Computed values

Zr6NO2 (Pnnm)
functional: DFT-PBEsol
lowest optical phonon at the zone centre (negative if imaginary): 86.74 cm⁻¹